First-principles data

- hexagonal ScCo<sub>3</sub>Si<sub>2</sub> (scandium cobalt silicide) in P6/mmm: r²SCAN free-carrier plasma energy without interband screening 4.25 eV, lowest of the three principal unscreened plasma energies 2.55 eV, ħω of the lowest plasmon 20.29 eV, negative of the ratio of the real to the imaginary part of the permittivity at 633 nm 0.18, solar absorptance α<sub>s</sub> (opaque) 42 %, daylight transmittance of a 10 nm film 33 %
- tetragonal intermetallic BaLa<sub>2</sub>In<sub>3</sub> in P4/mmm: r²SCAN free-carrier plasma energy without interband screening 3.37 eV, lowest of the three principal unscreened plasma energies 2.73 eV, ħω of the lowest plasmon 9.76 eV, negative of the ratio of the real to the imaginary part of the permittivity at 633 nm 0.23, solar absorptance α<sub>s</sub> (opaque) 40 %, daylight transmittance of a 10 nm film 25 %
- tetragonal intermetallic Sc<sub>2</sub>RhAl in P4/mmm: r²SCAN free-carrier plasma energy without interband screening 4.32 eV, lowest of the three principal unscreened plasma energies 4.07 eV, ħω of the lowest plasmon 13.57 eV, solar absorptance α<sub>s</sub> (opaque) 46 %, daylight transmittance of a 10 nm film 28 %, spectral width of the hyperbolic regime 0.00 eV
- monoclinic intermetallic Ba<sub>2</sub>Cu<sub>4</sub>Zn<sub>5</sub> in C2/m: r²SCAN free-carrier plasma energy without interband screening 3.48 eV, lowest of the three principal unscreened plasma energies 3.32 eV, ħω of the lowest plasmon 10.30 eV, negative of the ratio of the real to the imaginary part of the permittivity at 633 nm 0.88, solar absorptance α<sub>s</sub> (opaque) 31 %, daylight transmittance of a 10 nm film 33 %
- orthorhombic intermetallic Zn<sub>5</sub>Ga<sub>2</sub> in Ibam: r²SCAN free-carrier plasma energy without interband screening 7.69 eV, lowest of the three principal unscreened plasma energies 7.13 eV, ħω of the lowest plasmon 12.72 eV, negative of the ratio of the real to the imaginary part of the permittivity at 633 nm 1.5, solar absorptance α<sub>s</sub> (opaque) 15 %, daylight transmittance of a 10 nm film 10 %
- tetragonal intermetallic Sr<sub>2</sub>YPt<sub>4</sub>Ga<sub>3</sub> in P-4m2: r²SCAN free-carrier plasma energy without interband screening 3.66 eV, lowest of the three principal unscreened plasma energies 2.37 eV, ħω of the lowest plasmon 12.96 eV, negative of the ratio of the real to the imaginary part of the permittivity at 633 nm 0.53, solar absorptance α<sub>s</sub> (opaque) 42 %, daylight transmittance of a 10 nm film 40 %
- cubic intermetallic VRuRhGa in F-43m: r²SCAN free-carrier plasma energy without interband screening 2.10 eV, ħω of the lowest plasmon 15.39 eV, solar absorptance α<sub>s</sub> (opaque) 44 %, daylight transmittance of a 10 nm film 14 %, mean imaginary dielectric constant ε₂ due to interband transitions at wavelengths of 800 to 2500 nm 28
- monoclinic intermetallic PtAu<sub>8</sub>Zn<sub>2</sub> in C2/m: r²SCAN free-carrier plasma energy without interband screening 7.31 eV, lowest of the three principal unscreened plasma energies 7.07 eV, negative of the ratio of the real to the imaginary part of the permittivity at 633 nm 1.1, solar absorptance α<sub>s</sub> (opaque) 26 %, daylight transmittance of a 10 nm film 38 %, spectral width of the hyperbolic regime 0.00 eV